First-principles data

We ran HSE06 hybrid DFT on a complex of a carbon dopant on an oxygen site and a carbon dopant on an oxygen site in monoclinic ZrO2 (charge +1, spin 1/2, on the O site with 3 Zr at a mean 2.09 Å and the O site with 3 Zr at a mean 2.09 Å, about C1 symmetry, nucleus: Zr with 6 O at 2.04 to 2.29 Å and 1 C at 2.36 Å, 3.27 Å from the atom with the most spin) (remark: hardly checked against measurements for such a metal; much of the isotropic part may be the PAW potential's error; the isotropic part is numerically unsure by about 3 MHz; the orbital term is left out, and may be large; the isotropic part lacks core polarization) and found that its A(⁹¹Zr) principal value (smallest in magnitude) is -19.0 MHz, its ⁹¹Zr hyperfine interaction tensor eigenvalue of second-largest magnitude is -20.2 MHz and its A(⁹¹Zr) principal value (largest in magnitude) is -33.3 MHz.